crystal, symmetry, case, functional, result
PuPtH6, R-3m, -, r2SCAN, DOS at the Fermi level 0.24 per eV per atom
Mg3 N4 Sn1 Sr1, "I4₁/a, no. 88", -, r2SCAN, computed VBM–CBM gap 1.96 eV
In1 La8 Ru2, "C2/m, no. 12", -, r2SCAN, mean Bader atomic volume of lanthanum 29.8 Å^3; mean Bader atomic volume of ruthenium 32.0 Å^3; mean Bader atomic volume of indium 47.0 Å^3
Pt5 Y4 Zn1, "C2/m, no. 12", -, r2SCAN, 4d-projected local density of states at the Fermi level per eV per yttrium atom 0.59; 5d-projected local density of states at the Fermi level per eV per platinum atom 0.13; 3d-projected local density of states at the Fermi level per eV per zinc atom 0.014
Mg2 Ni9 V1, "P4/mmm, no. 123", -, r2SCAN, bulk modulus B 174 GPa
Fe1 Pt2 Ti1, "P4/mmm, no. 123", -, r2SCAN, μ_0M_s 0.40 T; spin polarization ratio at the Fermi level -53 %
Sb1 Zr3, "I-4, no. 82", 121Sb Mössbauer parameters, r2SCAN, chemical isomer shift of antimony with respect to InSb 2.20 mm/s; nuclear quadrupole coupling constant of antimony -2.43 mm/s; main component V_zz of the EFG tensor at Sb 5.54 ×10²¹ V/m²; Sb-site field-gradient asymmetry parameter 0.08
Al8 Co4 Y1, "I4/mmm, no. 139", -, r2SCAN, Co–Al nearest-neighbor distance 2.49 angstrom; minimum Co–Co interatomic distance 2.49 angstrom; Y–Al nearest-neighbor distance 2.94 angstrom
beta-V2N, P-31m, -, r2SCAN, elastic modulus c11 485 GPa; elastic modulus c12 179 GPa; elastic modulus c13 194 GPa; elastic modulus c33 482 GPa; elastic modulus c44 158 GPa; elastic modulus c15 -27.4 GPa
Cu2 Hf1 Sn4 Zr1, "P4mm, no. 99", -, r2SCAN, bulk modulus B 103 GPa
Ga1 Hf1 Pt1, "P-62c, no. 190", -, r2SCAN, electron occupation of the 5d subshell per hafnium atom 2.9; occupied Hf 5d band center relative to the Fermi level -3.00 eV; electron occupation of the 5d subshell per platinum atom 8.8; occupied Pt 5d band center relative to the Fermi level -4.33 eV; electron occupation of the 4s subshell per gallium atom 1.1; occupied Ga 4s band center relative to the Fermi level -7.25 eV
Ir1 K1 O6 Te1, "Imma, no. 74", -, r2SCAN, electron band mass 1.20 mₑ